First-principles data

We ran r2SCAN on the (120) surface of LiAlSe2 [Pna21] and found that its surface energy is 0.52 J/m2.
When the (11-20) surface of La3BeScS7 [P63] is calculated with r2SCAN, the surface energy is 0.76 J/m2.
We ran r2SCAN on the (401) surface of Mn2Pd3 [Cmmm] and found that its surface energy is 1.78 J/m2.
When an AuCu3-type Pd3Sc(221) slab is calculated with r2SCAN, the surface energy is 1.78 J/m2.
We ran r2SCAN+rVV10 on a hexagonal Zn2Ag3Ba(11-20) slab [P6/mmm, No. 191] and found that its surface energy is 1.02 J/m2.
When an orthorhombic OsPa(111) slab [Cmcm, No. 63] is calculated with r2SCAN, the surface energy is 1.58 J/m2.
We ran r2SCAN on a tetragonal SnBa3O5(101) slab [I4/mcm, No. 140] and found that its surface energy is 0.59 J/m2.
We ran r2SCAN on a tetragonal GaSc7Ag8Ba16O32(001) slab [I4/mmm, No. 139] (remark: perhaps lowered by a distortion) and found that its surface energy is 1.11 J/m2.
When a tetragonal AlGaMgS4(110) slab [I-4, No. 82] is calculated with r2SCAN, the surface energy is 0.73 J/m2.
When an orthorhombic ordered Mg0.5Zn0.5S(320) slab [Pna21, No. 33] is calculated with r2SCAN, the surface energy is 0.57 J/m2.
When a triclinic NbCa7Si2N9(2-15) slab [P-1, No. 2] is calculated with r2SCAN, the surface energy is 1.02 J/m2.
When a tetragonal HgZr(110) slab [P4/mmm, No. 123] is calculated with r2SCAN+rVV10, the surface energy is 1.57 J/m2.
We ran r2SCAN+rVV10 on a monoclinic In6Se7(102) slab [P21/m, No. 11] and found that its surface energy is 0.42 J/m2.
When the (0001) surface of ThAg2 [P6/mmm] is calculated with r2SCAN+rVV10, the surface energy is 1.49 J/m2.
We ran r2SCAN+rVV10 on the (110) surface of Ba2MgAl7 [C222] and found that its surface energy is 0.95 J/m2.
We ran r2SCAN on the (010) surface of TmAuAl2 [Cmcm] and found that its surface energy is 1.33 J/m2.
We ran r2SCAN+rVV10 on a rhombohedral SnLiBr3(10-14) slab [R3c, No. 161] and found that its surface energy is 0.23 J/m2.
We ran RPBE on a hexagonal Pd7B3(30-31) slab [P63mc, No. 186] and found that its surface energy is 1.27 J/m2.
We ran r2SCAN on a monoclinic SiPN3(10-1) slab [P21, No. 4] and found that its surface energy is 1.40 J/m2.
When a hexagonal SnRhEr(10-11) slab [P-62m, No. 189] is calculated with r2SCAN, the surface energy is 1.36 J/m2.
When the (100) surface of Sc2Ti3Ge4 [P21/c] is calculated with r2SCAN, the surface energy is 1.47 J/m2.
When an orthorhombic Ga3Zr2(331) slab [Fdd2, No. 43] is calculated with r2SCAN, the surface energy is 1.72 J/m2.
When a hexagonal Zr27AsTe26(11-21) slab [P-6m2, No. 187] is calculated with r2SCAN, the surface energy is 1.24 J/m2.
When a rhombohedral Sn3Ag4Se8(01-12) slab [R-3m, No. 166] is calculated with r2SCAN+rVV10, the surface energy is 0.42 J/m2.